Calculated properties

Within DFT-PBE, Be3Os in Pmmn, no. 59 (no spin) is found to have an atomic volume of 9 Å3/atom.

ordered Cs0.5Rb0.5SnI3 in Fm-3m, no. 225 was studied in PBEsol, harmonic, where its softest optical mode frequency at q = 0 in GGA-PBEsol (negative if unstable) equals -25 cm-1, its highest Γ-point phonon frequency without LO-TO splitting (PBEsol) equals 121 cm-1, its PBEsol frequency of the softest cell-doubling mode (negative values denote imaginary modes) equals -23 cm-1, its most negative phonon frequency (PBEsol, 0 if no imaginary modes) equals -25 cm-1 and its PBEsol highest phonon frequency ω_max equals 144 cm-1.

Within r²SCAN+rVV10, CuMoCl4 in P-1 is found to have a density of 3.98 g/cc and an energy of cohesion of 3.59 eV atom⁻¹.

Within DFT-r2SCAN, La4SbTe7 in P-4m2, no. 115 is found to have a bulk modulus K of 57 GPa.

montroydite (HgO) in Pnma was studied in QSGW, where its theoretical energy gap equals 3.1 eV. Experimentally, HgO (Pnma) has a band gap of 1.9 eV (montroydite).

Within r²SCANh, AlSiCN in P3m1 is found to have an atomic volume of 11 Å3/atom.

Within DFT-PBE, Sb3AsO6 in P2_1, no. 4 is found to have an atomic volume of 20 Å3/atom.

Within DFT-PBE, Re2Mg3B10 in Cmmm, no. 65 is found to have an atomic volume of 9 Å3/atom.